C9H18N2O3S (P21)
functional: r2SCAN+rVV10 shifted to the HSE06 gap
long-wavelength limit of the optical refractive index n∞: 1.64
high-frequency dielectric constant: 2.68
refractive index at 589 nm: 1.65
zero-frequency electronic birefringence Δn(0): 0.024
Δn at 589 nm: 0.023
reciprocal dispersive power: 60

K2CaPu3O12 (C2/m)
functional: r2SCAN shifted to the HSE06 gap
long-wavelength limit of the optical refractive index n∞: 2.12
high-frequency dielectric constant: 4.48
refractive index at 589 nm: 2.25
zero-frequency electronic birefringence Δn(0): 0.114
Δn at 589 nm: 0.216
direct absorption onset at α = 1 μm⁻¹: 2.64 eV

Na2AgYBr6 (R3)
functional: r2SCAN+rVV10 shifted to the HSE06 gap
long-wavelength limit of the optical refractive index n∞: 1.84
high-frequency dielectric constant: 3.38
refractive index at 589 nm: 1.88
zero-frequency electronic birefringence Δn(0): 0.002
Δn at 589 nm: 0.003
reciprocal dispersive power: 28

(O2)SnF5 (C2)
functional: r2SCAN+rVV10 shifted to the HSE06 gap
long-wavelength limit of the optical refractive index n∞: 1.67
high-frequency dielectric constant: 2.79
refractive index at 589 nm: 1.77
zero-frequency electronic birefringence Δn(0): 0.347
Δn at 589 nm: 0.469
reciprocal dispersive power: 6.8

BaGa4O7 (Pmn21)
functional: r2SCAN shifted to the HSE06 gap
long-wavelength limit of the optical refractive index n∞: 1.76
high-frequency dielectric constant: 3.11
refractive index at 589 nm: 1.79
zero-frequency electronic birefringence Δn(0): 0.024
Δn at 589 nm: 0.025
reciprocal dispersive power: 40

Ra3Fe2CmO9 (P-3m1)
functional: r2SCAN+U shifted to the HSE06 gap
long-wavelength limit of the optical refractive index n∞: 2.95
high-frequency dielectric constant: 8.70
refractive index at 589 nm: 3.51
zero-frequency electronic birefringence Δn(0): 0.011
Δn at 589 nm: 0.667
direct absorption onset at α = 1 μm⁻¹: 1.30 eV

CsK2Sc(PO4)2 (P-3m1)
functional: r2SCAN shifted to the HSE06 gap
long-wavelength limit of the optical refractive index n∞: 1.65
high-frequency dielectric constant: 2.74
refractive index at 589 nm: 1.67
zero-frequency electronic birefringence Δn(0): 0.011
Δn at 589 nm: 0.012
reciprocal dispersive power: 61

Pb9O4Br10 (P4/n)
functional: r2SCAN shifted to the HSE06 gap + SOC
long-wavelength limit of the optical refractive index n∞: 2.36
high-frequency dielectric constant: 5.55
refractive index at 589 nm: 2.51
zero-frequency electronic birefringence Δn(0): 0.071
Δn at 589 nm: 0.102
reciprocal dispersive power: 11